{"formula": "BeZn2F6", "sg": "#21", "xc": "DFT-r2SCAN", "mean distance from Zn to its 4 nearest neighbours [Å]": 1.897}
{"formula": "In3AlGa2S6", "case": "sheet", "xc": "DFT-HSE06", "remark": "doubtful: it includes the strain energy of another functional's geometry", "energy of mixing from InGaS2 and InAlS2 as such sheets [meV/atom]": -3.398}
{"formula": "V2N3", "sg": "#164", "case": "(10-10) slab, slab thickness = 9.6 Å", "xc": "DFT-PBEsol", "density of states within about 0.2 eV of the Fermi level [states/eV per atom]": 0.396}
{"formula": "InGaAsSb", "sg": "#160", "case": "(11-20) slab, slab thickness = 8.8 Å", "xc": "PW91", "electron affinity [eV]": 4.01}
{"formula": "In2MoO6", "sg": "#136", "case": "(001) slab, slab thickness = 9.6 Å", "xc": "DFT-PBE", "electron affinity [eV]": 3.42}
{"formula": "FeCu", "sg": "#123", "xc": "MACE-MPA-0 (machine-learned potential)", "lowest optical phonon at the zone centre (negative if imaginary) [cm⁻¹]": 163.8}
{"formula": "HfVO4", "sg": "P21", "case": "(100) surface, 9.6 Å film", "xc": "PBEsol+U", "remark": "doubtful: it includes the strain energy of another functional's geometry", "surface energy [J/m2]": 1.56}
{"formula": "PtCoOSe", "sg": "#160", "case": "(11-20) slab, slab thickness = 4.6 Å", "xc": "DFT-PBE", "work function [eV]": 4.73}
{"formula": "SiO2", "sg": "#33", "case": "neutral V_{O} center (site 1 of 2), simulation box of 24 atoms", "xc": "DFT-PBE", "mean outward shift of the defect site's first shell of neighbours [Å]": -0.300, "largest shift of a host atom [Å]": 0.677}
{"formula": "ScGaAlN3", "sg": "#44", "case": "neutral V_{Ga} center, supercell size: 30 atoms, reference: pure elements", "xc": "DFT (LDA)", "remark": "doubtful: it includes the strain energy of another functional's geometry", "formation energy [eV]": 5.42}
{"formula": "VSnS4", "sg": "P2/m", "case": "sheet, 1 layer", "xc": "DFT-r2SCAN", "net magnetic moment [μB/atom]": 0.17}
{"formula": "ZrSe2", "sg": "#164", "case": "Cl_{Se} center, +0.75% biaxial strain in the (0001) plane, 1/18 doping", "xc": "PBE+D3(BJ)", "lattice constant a [Å]": 3.768, "lattice constant c [Å]": 6.033, "mean distance from the doped site to its 3 nearest neighbours [Å]": 2.723, "change in volume per atom [%]": 0.176}
{"formula": "InGa2As3", "sg": "#119", "case": "Ti_{In} center, substituted fraction x = 1/5", "xc": "PW91", "net spin moment of the cell [μB]": 0.926, "largest spin moment on one atom [μB]": 0.615}
{"formula": "ZnSiO3", "sg": "#8", "case": "neutral Si_{Zn} center (site 2 of 2), supercell size: 30 atoms, reference: pure elements", "xc": "DFT-r2SCAN", "remark": "doubtful: it includes the strain energy of another functional's geometry", "formation energy [eV]": -0.95}
{"formula": "Zn2CdHg3Te6", "sg": "#8", "case": "(010) slab, slab thickness = 13.4 Å", "xc": "DFT (LDA)", "theoretical band gap [eV]": 1.19}
{"formula": "WMo3S6Se2", "sg": "#8", "case": "Bi_{Mo} center (site 3 of 3), substituted fraction x = 1/6", "xc": "r²SCAN+D3(BJ)", "lattice constant a [Å]": 25.40, "lattice constant b [Å]": 3.302, "lattice constant c [Å]": 5.727, "mean distance from the doped site to its 6 nearest neighbours [Å]": 2.654, "change in volume per atom [%]": 5.396}